With r2SCAN+D3(BJ), we obtain for Te substituting for S (next to 2 Sn and 1 Zr) in ZrTiSn2S8 [P2/m] (1 in 16) a lattice parameter a of 6.377 Å, a b of 3.623 Å, a lattice constant c of 11.91 Å, a mean distance between the dopant and its 3 nearest neighbours of 2.875 Å and a relative change in volume per atom of 3.384 %. With r2SCAN, we obtain for RhCu₄Al₅ intermetallic [P4/m, no. 83] a lattice parameter a of 6.581 Å, a lattice constant c of 2.994 Å, a crystal density of 6.301 g/cc, an avg. NN distance rNN of 2.551 Å and a shortest interatomic distance of 2.550 Å.